Relaxed structures from a DFT study of these cases:
- a 2-atom Zn cluster on monolayer 1T-HfS2
- a single Zn adatom on monolayer 1T-HfS2
- a 3-atom Zn cluster on monolayer 1T-HfS2
- a 4-atom Zn cluster on monolayer 1T-HfS2
- a 5-atom Zn cluster on monolayer 1T-HfS2
- a 6-atom Zn cluster on monolayer 1T-HfS2

They can include metastable forms and reference structures, such as a clean host or a free molecule. Learned potentials proposed many of the starting structures, and made any amorphous part.

A slab (Hf16S32Zn3, net moment 0.9 μB), relaxed in r2SCAN+rVV10:
51
Lattice="14.534 0 0 7.267 12.5868 0 0 0 21.4" pbc="T T F"
S 10.9 8.392 1.917
S 3.633 2.112 2.035
S 7.25 2.107 2.026
S 10.9 2.102 2.003
S 14.551 2.108 2.028
S 5.437 5.236 2.033
S 9.045 5.23 1.973
S 12.755 5.229 1.974
S 16.362 5.237 2.034
S 7.234 8.365 1.972
S 14.566 8.366 1.973
S 18.166 8.372 2.025
S 16.346 11.534 2.003
S 19.987 11.535 2.003
S 9.089 11.578 1.974
S 12.71 11.578 1.974
Hf 10.9 6.261 3.302
Hf 9.054 9.456 3.302
Hf 12.745 9.456 3.303
Hf 3.633 0.038 3.447
Hf 7.272 0.003 3.443
Hf 10.9 -0.001 3.434
Hf 14.527 0.004 3.446
Hf 9.083 3.139 3.446
Hf 12.717 3.138 3.447
Hf 7.232 6.273 3.446
Hf 14.566 6.274 3.446
Hf 16.356 9.442 3.444
Hf 19.977 9.443 3.445
Hf 1.815 3.147 3.498
Hf 5.452 3.145 3.497
Hf 18.167 6.295 3.496
S 1.819 1.03 4.91
S 5.449 1.028 4.91
S 9.088 1.048 4.888
S 12.715 1.047 4.891
S 3.635 4.197 4.937
S 7.285 4.209 4.911
S 10.902 4.242 4.852
S 14.518 4.209 4.911
S 16.333 7.35 4.91
S 5.47 7.351 4.911
S 9.132 7.37 4.856
S 12.671 7.37 4.856
S 10.901 10.435 4.856
S 7.306 10.468 4.853
S 14.496 10.468 4.851
S 18.17 10.494 4.888
Zn 10.898 8.391 6.205
Zn 10.921 8.384 8.601
Zn 10.967 8.373 11.157

A slab (Hf16S32Zn3), relaxed in PBEsol:
51
Lattice="14.3895 0 0 7.1948 12.4617 0 0 0 21.1873" pbc="T T F"
S 9.053 11.458 1.821
S 14.394 2.145 1.897
S 7.166 8.258 1.886
S 10.853 8.278 1.897
S 19.728 11.424 1.886
S 3.603 2.091 1.984
S 7.193 2.076 2.015
S 10.801 2.076 2.003
S 5.374 5.176 1.99
S 8.997 5.2 2.004
S 12.627 5.214 1.961
S 16.189 5.216 1.985
S 14.41 8.296 1.985
S 17.942 8.282 1.961
S 12.605 11.422 1.984
S 16.163 11.412 1.989
Hf 0.009 0.008 3.164
Hf 9.005 9.35 3.163
Hf 19.753 9.327 3.331
Hf 3.622 0.015 3.387
Hf 12.604 3.162 3.399
Hf 16.184 3.15 3.41
Hf 7.15 6.208 3.404
Hf 10.838 6.219 3.4
Hf 12.619 9.324 3.409
Hf 17.945 12.434 3.403
Hf 5.391 3.11 3.464
Hf 8.999 3.119 3.451
Hf 14.404 6.238 3.47
Hf 17.975 6.228 3.458
Hf 16.18 9.337 3.458
Hf 14.382 12.46 3.463
S 7.223 10.401 4.712
S 1.731 1.001 4.824
S 12.646 1.015 4.844
S 9.002 7.33 4.844
S 10.726 10.345 4.823
S 5.36 1.018 4.902
S 9.011 1.029 4.896
S 3.577 4.146 4.903
S 14.387 4.136 4.897
S 7.196 4.174 4.896
S 10.816 4.167 4.879
S 5.412 7.308 4.86
S 12.575 7.276 4.896
S 16.194 7.272 4.923
S 14.372 10.371 4.902
S 18.028 10.379 4.86
Zn 14.261 0.275 6.395
Zn 9.169 9.103 6.392
Zn 8.068 10.89 7.452

A slab (Hf16S32Zn3), relaxed in rev-vdW-DF2:
51
Lattice="14.5171 0 0 7.2586 12.5722 0 0 0 21.3752" pbc="T T F"
S 9.134 11.56 1.837
S 14.521 2.167 1.921
S 7.227 8.33 1.908
S 10.953 8.349 1.92
S 19.901 11.523 1.909
S 3.636 2.109 2.009
S 7.259 2.096 2.046
S 10.893 2.098 2.032
S 5.424 5.223 2.018
S 9.077 5.243 2.033
S 12.737 5.258 1.99
S 16.33 5.26 2.016
S 14.536 8.368 2.016
S 18.103 8.356 1.989
S 12.717 11.524 2.009
S 16.308 11.515 2.017
Hf 0.011 0.009 3.183
Hf 9.086 9.433 3.181
Hf 3.655 0.016 3.415
Hf 12.716 3.19 3.432
Hf 16.328 3.174 3.443
Hf 7.213 6.262 3.436
Hf 10.935 6.274 3.432
Hf 12.729 9.409 3.441
Hf 19.928 9.41 3.36
Hf 18.103 12.545 3.434
Hf 5.438 3.137 3.495
Hf 9.079 3.147 3.489
Hf 14.53 6.293 3.505
Hf 18.133 6.282 3.49
Hf 16.322 9.42 3.489
Hf 14.509 12.57 3.494
S 7.29 10.495 4.731
S 1.745 1.005 4.853
S 5.408 1.027 4.937
S 9.09 1.036 4.933
S 12.763 1.024 4.873
S 3.61 4.182 4.939
S 7.257 4.211 4.934
S 10.914 4.205 4.919
S 14.516 4.17 4.935
S 12.685 7.343 4.934
S 5.459 7.371 4.896
S 9.083 7.4 4.873
S 10.817 10.438 4.851
S 14.5 10.464 4.938
S 18.186 10.472 4.895
S 16.337 7.337 4.959
Zn 14.352 0.3 6.534
Zn 9.259 9.147 6.523
Zn 8.136 10.982 7.558

A slab (Hf16S32Zn3, net moment 0.8 μB), relaxed in PBEsol:
51
Lattice="14.3895 0 0 7.1948 12.4617 0 0 0 21.1873" pbc="T T F"
S 5.435 5.182 1.934
S 16.149 5.182 1.934
S 7.223 8.279 1.934
S 14.361 8.28 1.934
S 17.987 8.308 1.899
S 16.198 11.462 1.934
S 19.775 11.462 1.934
S 3.598 2.08 1.955
S 7.214 2.088 1.975
S 10.792 2.097 1.984
S 14.37 2.088 1.975
S 9.011 5.182 1.984
S 12.573 5.182 1.983
S 10.792 8.285 1.975
S 8.991 11.421 1.955
S 12.594 11.421 1.955
Hf 3.597 6.191 3.279
Hf 5.431 9.367 3.279
Hf 16.153 9.366 3.279
Hf 0.008 0.006 3.405
Hf 3.597 0 3.396
Hf 7.187 0.006 3.405
Hf 10.792 0.054 3.406
Hf 1.797 3.106 3.405
Hf 5.397 3.106 3.405
Hf 7.241 6.204 3.407
Hf 14.343 6.204 3.406
Hf 9.002 9.35 3.405
Hf 12.582 9.35 3.405
Hf 8.991 3.114 3.464
Hf 12.593 3.114 3.463
Hf 10.792 6.233 3.464
S 3.597 4.193 4.83
S 5.371 7.284 4.846
S 16.213 7.283 4.846
S 7.161 10.366 4.83
S 14.423 10.365 4.831
S 17.987 10.357 4.846
S 1.801 1.037 4.86
S 5.393 1.037 4.86
S 8.993 1.018 4.883
S 12.592 1.018 4.883
S 7.177 4.163 4.883
S 10.792 4.154 4.913
S 14.408 4.163 4.883
S 8.977 7.28 4.883
S 12.608 7.28 4.883
S 10.792 10.388 4.861
Zn 17.986 8.308 6.007
Zn 17.974 8.306 8.406
Zn 17.959 8.309 10.983

A slab (Hf16S32Zn3, net moment 0.9 μB), relaxed in rev-vdW-DF2:
51
Lattice="14.5171 0 0 7.2586 12.5722 0 0 0 21.3752" pbc="T T F"
S 18.146 8.382 1.899
S 3.63 2.096 1.988
S 7.279 2.107 2.008
S 10.887 2.115 2.02
S 14.497 2.107 2.007
S 5.489 5.222 1.955
S 9.091 5.228 2.02
S 12.685 5.229 2.019
S 16.287 5.222 1.955
S 7.296 8.351 1.955
S 10.888 8.358 2.008
S 14.48 8.351 1.955
S 9.073 11.524 1.988
S 12.703 11.524 1.988
S 16.34 11.572 1.955
S 19.953 11.572 1.955
Hf 3.629 6.248 3.288
Hf 5.476 9.447 3.288
Hf 16.299 9.448 3.288
Hf 0.006 0.005 3.439
Hf 3.629 0 3.436
Hf 7.252 0.005 3.44
Hf 10.888 0.048 3.442
Hf 1.813 3.134 3.44
Hf 5.445 3.135 3.44
Hf 7.3 6.262 3.442
Hf 14.475 6.262 3.441
Hf 9.081 9.432 3.439
Hf 12.694 9.433 3.44
Hf 9.071 3.142 3.502
Hf 12.704 3.142 3.501
Hf 10.887 6.288 3.501
S 1.815 1.047 4.9
S 5.444 1.048 4.901
S 9.074 1.024 4.923
S 12.702 1.025 4.922
S 3.629 4.238 4.861
S 7.239 4.203 4.923
S 14.537 4.202 4.922
S 9.053 7.345 4.922
S 12.723 7.345 4.922
S 5.402 7.358 4.859
S 16.374 7.358 4.859
S 18.147 10.428 4.859
S 7.218 10.454 4.861
S 10.888 10.478 4.901
S 14.558 10.453 4.862
S 10.888 4.191 4.955
Zn 18.147 8.382 6.17
Zn 18.134 8.373 8.608
Zn 18.112 8.362 11.269

A slab (Hf16S32Zn4), relaxed in r2SCAN+rVV10:
52
Lattice="14.534 0 0 7.267 12.5868 0 0 0 21.4" pbc="T T F"
S 12.741 5.269 1.928
S 3.647 2.123 2.016
S 7.241 2.087 2.026
S 10.882 2.08 1.977
S 14.569 2.092 1.973
S 5.444 5.24 2.035
S 9.059 5.237 1.984
S 16.37 5.24 2.01
S 7.247 8.374 1.988
S 10.914 8.415 1.959
S 14.553 8.388 1.989
S 18.161 8.383 2.026
S 9.126 11.546 1.981
S 16.315 11.525 2.01
S 19.983 11.542 2.014
S 12.715 11.56 2.018
Hf 12.728 3.174 3.296
Hf 10.893 6.305 3.34
Hf 3.638 0.073 3.437
Hf 9.059 3.133 3.422
Hf 14.562 6.283 3.413
Hf 9.05 9.421 3.369
Hf 12.754 9.445 3.383
Hf 7.323 12.56 3.395
Hf 18.112 12.555 3.4
Hf 7.25 0 3.489
Hf 5.45 3.16 3.496
Hf 16.35 3.152 3.468
Hf 3.633 6.293 3.48
Hf 7.25 6.283 3.457
Hf 16.351 9.424 3.473
Hf 19.976 9.439 3.456
S 10.926 4.205 4.838
S 1.803 1.044 4.901
S 12.727 1.038 4.854
S 5.438 1.051 4.93
S 9.105 1.057 4.899
S 3.621 4.198 4.93
S 7.293 4.202 4.913
S 14.48 4.183 4.882
S 5.463 7.349 4.912
S 12.7 7.329 4.865
S 16.33 7.33 4.911
S 9.125 7.35 4.875
S 7.294 10.484 4.871
S 10.89 10.49 4.887
S 14.511 10.467 4.908
S 18.168 10.501 4.897
Zn 10.82 9.021 6.699
Zn 12.638 2.369 6.756
Zn 12.061 4.568 7.342
Zn 11.591 6.877 7.297

A slab (Hf16S32Zn4), relaxed in r2SCAN+rVV10:
52
Lattice="14.534 0 0 7.267 12.5868 0 0 0 21.4" pbc="T T F"
S 10.902 2.081 1.932
S 9.045 5.256 1.898
S 12.758 5.256 1.897
S 10.902 8.466 1.94
S 7.223 2.063 2.013
S 14.579 2.064 2.013
S 5.428 5.22 2.02
S 16.373 5.22 2.019
S 7.252 8.399 1.987
S 14.55 8.399 1.986
S 18.168 8.383 2.026
S 16.315 11.534 2.01
S 20.02 11.535 2.012
S 3.634 2.087 2.066
S 9.11 11.565 2.056
S 12.692 11.564 2.056
Hf 10.901 6.329 3.246
Hf 9.061 3.163 3.313
Hf 12.742 3.164 3.316
Hf 7.241 6.283 3.407
Hf 14.556 6.282 3.405
Hf 9.045 9.431 3.405
Hf 12.753 9.428 3.407
Hf 18.166 12.564 3.356
Hf 3.631 0.058 3.522
Hf 5.451 3.151 3.507
Hf 16.345 3.15 3.505
Hf 3.631 6.29 3.476
Hf 16.357 9.431 3.462
Hf 19.977 9.433 3.465
Hf 7.297 12.566 3.486
Hf 14.502 12.564 3.483
S 10.9 4.24 4.743
S 9.127 7.306 4.837
S 12.675 7.306 4.839
S 9.138 1.091 4.893
S 12.665 1.09 4.894
S 3.634 4.203 4.941
S 7.329 4.201 4.872
S 14.473 4.2 4.873
S 5.474 7.333 4.898
S 16.329 7.332 4.898
S 7.278 10.466 4.915
S 14.525 10.467 4.913
S 18.168 10.519 4.885
S 1.799 1.05 4.964
S 5.469 1.051 4.962
S 10.901 10.432 4.96
Zn 10.912 1.887 6.492
Zn 10.884 8.713 6.583
Zn 10.899 4.113 7.363
Zn 10.892 6.513 7.479

A slab (Hf16S32Zn4), relaxed in r2SCAN+rVV10:
52
Lattice="14.534 0 0 7.267 12.5868 0 0 0 21.4" pbc="T T F"
S 3.694 2.133 1.835
S 14.469 2.104 1.911
S 16.346 5.323 1.941
S 9.056 11.479 1.911
S 12.783 11.495 1.941
S 7.285 2.096 2.021
S 10.879 2.092 2.036
S 5.458 5.261 2.021
S 7.251 8.376 2.035
S 14.558 8.405 2.031
S 18.161 8.413 2.032
S 16.366 11.522 2.032
S 19.932 11.508 1.991
S 9.09 5.248 2.067
S 12.728 5.25 2.068
S 10.911 8.398 2.068
Hf 3.645 0.005 3.168
Hf 1.827 3.154 3.168
Hf 21.764 12.566 3.337
Hf 12.678 3.121 3.445
Hf 5.472 3.159 3.408
Hf 18.162 6.323 3.444
Hf 9.041 9.419 3.444
Hf 14.557 12.568 3.444
Hf 9.075 3.145 3.495
Hf 7.261 6.286 3.495
Hf 10.908 6.298 3.508
Hf 14.548 6.337 3.467
Hf 12.762 9.431 3.467
Hf 16.361 9.446 3.512
Hf 19.971 9.435 3.486
Hf 18.156 12.578 3.486
S 1.841 1.063 4.699
S 5.374 1.013 4.834
S 3.565 4.147 4.833
S 9.069 1.037 4.926
S 12.766 1.037 4.877
S 14.613 4.148 4.88
S 7.229 4.174 4.922
S 10.919 4.18 4.931
S 5.433 7.335 4.926
S 16.36 7.324 4.936
S 9.08 7.367 4.931
S 12.74 7.356 4.936
S 7.281 10.537 4.876
S 14.522 10.506 4.936
S 18.178 10.495 4.945
S 10.898 10.581 4.88
Zn 16.233 3.302 6.429
Zn 10.976 12.407 6.428
Zn 2.835 1.637 7.682
Zn 3.899 2.251 9.902

A slab (Hf16S32Zn4), relaxed in PBEsol:
52
Lattice="14.3895 0 0 7.1948 12.4617 0 0 0 21.1873" pbc="T T F"
S 10.773 2.068 1.934
S 14.423 2.082 1.923
S 12.612 5.219 1.899
S 7.177 8.285 1.939
S 10.814 8.324 1.924
S 9.044 11.425 1.916
S 3.61 2.117 1.967
S 7.174 2.077 1.988
S 5.391 5.192 1.996
S 8.978 5.183 1.958
S 16.204 5.191 1.977
S 14.405 8.301 1.953
S 17.976 8.295 1.981
S 12.59 11.437 1.969
S 16.148 11.404 1.96
S 19.782 11.425 1.952
Hf 12.601 3.14 3.275
Hf 10.788 6.243 3.33
Hf 8.965 9.326 3.329
Hf 7.252 12.433 3.333
Hf 7.178 0.001 3.446
Hf 3.602 0.076 3.384
Hf 8.975 3.102 3.404
Hf 16.183 3.122 3.438
Hf 7.181 6.222 3.427
Hf 14.415 6.222 3.394
Hf 16.188 9.331 3.439
Hf 19.778 9.346 3.409
Hf 12.626 9.351 3.362
Hf 17.932 12.43 3.353
Hf 5.396 3.131 3.463
Hf 17.986 6.232 3.452
S 12.607 1.002 4.81
S 10.823 4.159 4.838
S 7.222 10.385 4.827
S 1.781 1.024 4.86
S 5.378 1.036 4.897
S 9.013 1.033 4.869
S 14.332 4.138 4.873
S 3.58 4.153 4.905
S 7.217 4.16 4.892
S 5.409 7.283 4.883
S 9.031 7.284 4.864
S 12.575 7.259 4.865
S 16.166 7.259 4.892
S 10.777 10.406 4.85
S 14.368 10.369 4.881
S 17.99 10.398 4.861
Zn 10.641 8.916 6.618
Zn 12.572 2.34 6.69
Zn 11.447 6.803 7.24
Zn 11.974 4.516 7.292

A slab (Hf16S32Zn4), relaxed in rev-vdW-DF2:
52
Lattice="14.5171 0 0 7.2586 12.5722 0 0 0 21.3752" pbc="T T F"
S 12.728 5.267 1.916
S 10.903 8.401 1.941
S 3.646 2.124 1.997
S 7.233 2.087 2.013
S 10.867 2.081 1.96
S 14.553 2.093 1.953
S 5.439 5.237 2.023
S 9.049 5.232 1.974
S 16.351 5.239 1.999
S 7.238 8.359 1.969
S 14.538 8.373 1.975
S 18.139 8.37 2.013
S 9.116 11.533 1.954
S 16.295 11.511 1.993
S 19.959 11.525 1.989
S 12.704 11.55 1.998
Hf 12.713 3.17 3.296
Hf 10.882 6.299 3.343
Hf 3.635 0.074 3.425
Hf 9.05 3.13 3.422
Hf 14.546 6.277 3.417
Hf 9.043 9.409 3.359
Hf 12.738 9.435 3.377
Hf 19.953 9.428 3.449
Hf 7.313 12.545 3.38
Hf 18.092 12.541 3.393
Hf 7.243 0.001 3.487
Hf 16.332 3.149 3.463
Hf 5.445 3.157 3.496
Hf 3.629 6.287 3.484
Hf 7.242 6.275 3.458
Hf 16.332 9.415 3.471
S 12.714 1.032 4.848
S 1.798 1.041 4.902
S 5.428 1.047 4.939
S 9.095 1.053 4.907
S 3.613 4.189 4.941
S 7.284 4.194 4.928
S 10.914 4.198 4.852
S 14.464 4.173 4.893
S 5.455 7.343 4.925
S 9.114 7.344 4.886
S 12.683 7.325 4.877
S 16.309 7.324 4.927
S 7.287 10.473 4.872
S 10.877 10.48 4.88
S 14.489 10.453 4.916
S 18.147 10.488 4.905
Zn 12.644 2.307 6.842
Zn 10.777 9.069 6.789
Zn 12.07 4.551 7.402
Zn 11.563 6.885 7.364

A slab (Hf16S32Zn4), relaxed in PBEsol:
52
Lattice="14.3895 0 0 7.1948 12.4617 0 0 0 21.1873" pbc="T T F"
S 3.657 2.111 1.806
S 14.328 2.079 1.876
S 16.189 5.267 1.899
S 8.964 11.369 1.877
S 12.656 11.386 1.9
S 7.215 2.072 1.978
S 10.769 2.066 1.99
S 5.402 5.213 1.978
S 8.996 5.194 2.016
S 12.602 5.195 2.013
S 7.174 8.293 1.99
S 10.8 8.316 2.013
S 14.42 8.326 1.977
S 17.983 8.331 1.989
S 16.206 11.408 1.989
S 19.734 11.393 1.955
Hf 1.808 3.123 3.15
Hf 3.609 0.004 3.15
Hf 21.548 12.441 3.316
Hf 5.421 3.13 3.372
Hf 12.553 3.088 3.406
Hf 14.403 6.273 3.417
Hf 17.982 6.263 3.413
Hf 8.951 9.327 3.406
Hf 12.634 9.337 3.418
Hf 14.415 12.441 3.413
Hf 8.987 3.113 3.459
Hf 7.19 6.226 3.459
Hf 10.799 6.235 3.459
Hf 19.773 9.342 3.456
Hf 16.2 9.353 3.477
Hf 17.977 12.453 3.456
S 1.822 1.052 4.697
S 5.325 1.008 4.815
S 3.535 4.108 4.815
S 14.455 4.115 4.849
S 10.791 10.461 4.85
S 8.977 1.028 4.903
S 12.635 1.029 4.856
S 7.157 4.132 4.895
S 10.81 4.141 4.898
S 5.378 7.261 4.903
S 8.991 7.291 4.898
S 12.612 7.281 4.894
S 16.191 7.25 4.906
S 7.208 10.428 4.856
S 14.375 10.396 4.906
S 17.995 10.389 4.925
Zn 16.087 3.273 6.356
Zn 10.879 12.295 6.356
Zn 2.808 1.621 7.639
Zn 3.811 2.209 9.879

A slab (Hf16S32Zn4), relaxed in rev-vdW-DF2:
52
Lattice="14.5171 0 0 7.2586 12.5722 0 0 0 21.3752" pbc="T T F"
S 3.687 2.129 1.823
S 14.453 2.097 1.901
S 16.33 5.314 1.923
S 9.043 11.469 1.901
S 12.767 11.485 1.923
S 7.283 2.092 2.002
S 10.864 2.085 2.019
S 9.077 5.241 2.049
S 12.711 5.242 2.042
S 5.453 5.261 2.002
S 7.237 8.366 2.019
S 10.895 8.387 2.042
S 14.548 8.399 2.004
S 18.143 8.405 2.017
S 16.351 11.509 2.018
S 19.909 11.494 1.985
Hf 3.64 0.005 3.172
Hf 1.825 3.15 3.172
Hf 21.74 12.552 3.346
Hf 12.661 3.115 3.437
Hf 5.471 3.158 3.397
Hf 14.531 6.331 3.446
Hf 18.143 6.318 3.441
Hf 9.028 9.407 3.437
Hf 12.748 9.419 3.446
Hf 14.543 12.554 3.441
Hf 9.067 3.141 3.494
Hf 7.254 6.281 3.494
Hf 10.895 6.29 3.496
Hf 16.345 9.437 3.51
Hf 19.948 9.425 3.491
Hf 18.137 12.563 3.491
S 1.841 1.063 4.719
S 5.371 1.017 4.837
S 3.566 4.143 4.837
S 9.055 1.036 4.94
S 12.749 1.039 4.894
S 7.217 4.167 4.933
S 10.906 4.177 4.938
S 14.585 4.152 4.878
S 5.425 7.324 4.94
S 12.726 7.348 4.932
S 16.336 7.313 4.941
S 9.07 7.356 4.938
S 7.274 10.521 4.894
S 14.502 10.491 4.941
S 10.889 10.555 4.878
S 18.154 10.481 4.964
Zn 16.189 3.338 6.49
Zn 10.985 12.352 6.49
Zn 2.861 1.652 7.722
Zn 4.195 2.419 9.873

A slab (Hf16S32Zn5), relaxed in r2SCAN+rVV10:
53
Lattice="14.534 0 0 7.267 12.5868 0 0 0 21.4" pbc="T T F"
S 10.911 8.388 1.86
S 9.082 11.577 1.931
S 12.758 11.57 1.917
S 3.639 2.149 2.016
S 7.248 2.119 2.005
S 10.909 2.117 2.038
S 14.586 2.117 2.006
S 9.065 5.237 1.996
S 12.758 5.238 1.98
S 7.224 8.363 1.99
S 14.6 8.381 1.983
S 16.374 11.525 2.027
S 19.968 11.524 2.009
S 5.444 5.251 2.075
S 16.383 5.261 2.051
S 18.183 8.385 2.058
Hf 3.654 0.001 3.321
Hf 10.904 6.322 3.303
Hf 9.054 9.44 3.294
Hf 12.727 9.419 3.283
Hf 7.273 0.002 3.408
Hf 9.036 3.127 3.426
Hf 12.767 3.125 3.421
Hf 21.769 12.563 3.393
Hf 10.896 0.004 3.47
Hf 5.433 3.152 3.505
Hf 16.352 3.199 3.482
Hf 7.256 6.285 3.476
Hf 14.531 6.292 3.469
Hf 18.166 6.299 3.534
Hf 16.372 9.423 3.477
Hf 19.98 9.439 3.496
S 9.123 7.389 4.84
S 12.66 7.38 4.843
S 10.899 10.459 4.765
S 1.824 1.002 4.894
S 5.417 0.983 4.888
S 9.05 1.045 4.893
S 12.732 1.04 4.884
S 7.271 4.185 4.93
S 10.901 4.205 4.887
S 14.506 4.194 4.925
S 5.464 7.344 4.945
S 16.312 7.343 4.941
S 7.328 10.484 4.873
S 14.457 10.481 4.881
S 18.157 10.491 4.927
S 3.621 4.176 4.968
Zn 10.84 5.643 6.755
Zn 9.387 12.143 6.804
Zn 12.938 11.223 6.883
Zn 10.694 7.908 7.434
Zn 10.73 10.274 7.424

A slab (Hf16S32Zn5), relaxed in r2SCAN+rVV10:
53
Lattice="14.534 0 0 7.267 12.5868 0 0 0 21.4" pbc="T T F"
S 14.517 8.415 1.946
S 18.18 8.38 1.94
S 3.662 2.105 2.038
S 7.278 2.108 2.047
S 10.884 2.12 2.001
S 14.554 2.128 2.023
S 5.475 5.245 2.019
S 9.086 5.221 2.001
S 12.696 5.233 1.962
S 16.374 5.22 1.953
S 7.32 8.38 1.963
S 10.927 8.393 2.013
S 9.114 11.552 2.022
S 12.739 11.559 2.035
S 16.367 11.568 2.004
S 20.002 11.589 1.958
Hf 14.529 6.284 3.279
Hf 16.336 9.428 3.326
Hf 5.482 9.457 3.285
Hf 0.012 0.008 3.446
Hf 10.905 0.044 3.42
Hf 12.688 3.13 3.422
Hf 3.621 6.263 3.385
Hf 7.298 6.276 3.433
Hf 10.863 6.274 3.416
Hf 12.696 9.475 3.437
Hf 3.635 0.002 3.492
Hf 7.268 0.023 3.485
Hf 1.848 3.119 3.46
Hf 5.452 3.145 3.503
Hf 9.066 3.139 3.509
Hf 9.092 9.445 3.45
S 16.314 7.334 4.846
S 18.17 10.457 4.841
S 1.791 1.047 4.922
S 5.445 1.038 4.943
S 9.093 1.026 4.926
S 12.702 1.045 4.886
S 3.605 4.224 4.911
S 7.254 4.216 4.929
S 10.907 4.202 4.911
S 14.496 4.229 4.885
S 9.072 7.33 4.889
S 12.718 7.302 4.88
S 5.427 7.373 4.86
S 14.555 10.436 4.901
S 7.216 10.46 4.86
S 10.893 10.463 4.917
Zn 18.837 8.821 6.525
Zn 13.903 5.982 6.554
Zn 15.213 9.062 7.101
Zn 17.429 7.848 8.148
Zn 15.457 6.607 8.204

A slab (Hf16S32Zn5), relaxed in r2SCAN+rVV10:
53
Lattice="14.534 0 0 7.267 12.5868 0 0 0 21.4" pbc="T T F"
S 7.252 2.109 1.901
S 9.112 5.27 1.911
S 3.59 2.076 2.014
S 10.951 2.085 1.978
S 12.743 5.23 2.019
S 16.34 5.235 2.044
S 5.41 5.251 1.951
S 7.27 8.44 1.965
S 10.905 8.394 1.992
S 14.532 8.393 2.048
S 18.163 8.381 2.001
S 12.679 11.515 1.993
S 16.376 11.516 1.987
S 20.018 11.549 2.03
S 9.064 11.554 2.045
S 14.541 2.095 2.056
Hf 7.257 0.026 3.293
Hf 9.103 3.165 3.301
Hf 7.259 6.31 3.301
Hf 5.42 3.143 3.367
Hf 10.924 6.271 3.409
Hf 9.104 9.445 3.414
Hf 12.686 9.419 3.45
Hf 19.961 9.434 3.414
Hf 18.187 12.579 3.435
Hf 14.531 0.045 3.498
Hf 12.713 3.145 3.49
Hf 16.347 3.151 3.507
Hf 14.535 6.294 3.49
Hf 18.155 6.28 3.462
Hf 16.38 9.426 3.451
Hf 10.89 12.581 3.481
S 9.055 1.084 4.821
S 7.277 4.204 4.778
S 1.828 1.046 4.949
S 12.696 1.046 4.934
S 5.506 1.061 4.864
S 3.677 4.189 4.899
S 10.838 4.19 4.873
S 14.527 4.198 4.94
S 5.498 7.33 4.875
S 9.06 7.303 4.857
S 12.694 7.338 4.906
S 16.368 7.35 4.921
S 7.265 10.443 4.95
S 10.892 10.472 4.917
S 14.537 10.529 4.896
S 18.175 10.489 4.903
Zn 7.238 8.774 6.729
Zn 14.661 12.011 6.828
Zn 7.974 1.729 7.249
Zn 8.112 4.13 7.218
Zn 7.977 6.535 7.263

A slab (Hf16S32Zn5), relaxed in r2SCAN+rVV10:
53
Lattice="14.534 0 0 7.267 12.5868 0 0 0 21.4" pbc="T T F"
S 10.897 8.36 1.938
S 9.093 11.532 1.903
S 12.743 11.556 1.934
S 3.638 2.146 1.996
S 7.266 2.118 2.029
S 10.903 2.097 2.044
S 14.532 2.133 1.993
S 5.449 5.245 2.049
S 9.068 5.236 2.032
S 12.712 5.245 1.993
S 16.372 5.257 2.038
S 7.228 8.364 1.999
S 14.576 8.367 1.962
S 18.167 8.365 2.039
S 16.346 11.543 1.992
S 19.954 11.523 1.993
Hf 3.651 0.021 3.338
Hf 9.075 9.415 3.341
Hf 12.739 9.427 3.308
Hf 7.297 12.571 3.302
Hf 7.255 0.021 3.433
Hf 12.719 3.184 3.447
Hf 10.88 6.289 3.44
Hf 14.519 6.273 3.414
Hf 16.357 9.461 3.41
Hf 18.134 12.569 3.441
Hf 5.45 3.141 3.494
Hf 9.086 3.144 3.487
Hf 16.35 3.159 3.465
Hf 3.674 6.264 3.485
Hf 7.27 6.291 3.496
Hf 19.972 9.433 3.463
S 10.907 10.485 4.775
S 1.816 0.998 4.856
S 5.42 1.009 4.886
S 9.075 1.029 4.907
S 12.741 1.036 4.892
S 3.625 4.186 4.938
S 7.271 4.195 4.934
S 10.913 4.214 4.911
S 14.528 4.208 4.913
S 5.455 7.355 4.935
S 9.103 7.388 4.886
S 12.717 7.388 4.873
S 16.319 7.363 4.946
S 7.31 10.517 4.855
S 14.496 10.469 4.87
S 18.153 10.489 4.907
Zn 14.881 8.176 6.69
Zn 14.002 0.312 6.804
Zn 10.851 10.565 7.301
Zn 12.931 9.353 7.438
Zn 8.771 11.771 7.356

A slab (Hf16S32Zn5), relaxed in r2SCAN+rVV10:
53
Lattice="14.534 0 0 7.267 12.5868 0 0 0 21.4" pbc="T T F"
S 10.885 8.358 1.842
S 9.059 11.57 1.896
S 12.771 11.584 1.889
S 7.259 2.124 2.036
S 10.894 2.092 2.043
S 14.549 2.13 2.015
S 3.625 2.169 2.003
S 9.036 5.228 2.002
S 12.759 5.225 1.979
S 7.208 8.359 2.012
S 14.623 8.36 1.954
S 19.952 11.509 2.024
S 5.427 5.249 2.072
S 16.385 5.249 2.054
S 18.184 8.368 2.075
S 16.353 11.52 2.054
Hf 12.731 9.418 3.18
Hf 3.655 0.023 3.283
Hf 10.905 6.26 3.317
Hf 9.076 9.446 3.262
Hf 7.267 0.038 3.435
Hf 14.505 0.009 3.365
Hf 10.892 0.001 3.486
Hf 5.439 3.148 3.508
Hf 9.085 3.148 3.483
Hf 12.717 3.145 3.469
Hf 16.341 3.185 3.489
Hf 7.234 6.268 3.484
Hf 14.55 6.28 3.454
Hf 16.38 9.416 3.483
Hf 19.968 9.43 3.51
Hf 3.631 6.286 3.561
S 10.93 10.468 4.686
S 9.144 7.387 4.845
S 12.67 7.42 4.802
S 1.833 0.977 4.885
S 5.404 0.995 4.873
S 9.065 1.046 4.921
S 12.748 1.038 4.897
S 7.273 4.197 4.943
S 14.519 4.209 4.931
S 10.907 4.251 4.884
S 7.36 10.508 4.879
S 14.453 10.456 4.87
S 18.167 10.489 4.947
S 3.622 4.172 4.972
S 16.312 7.348 4.959
S 5.475 7.35 4.97
Zn 9.025 11.739 6.556
Zn 10.555 7.753 6.902
Zn 13.187 9.796 6.884
Zn 10.761 10.231 7.262
Zn 12.925 7.459 7.801
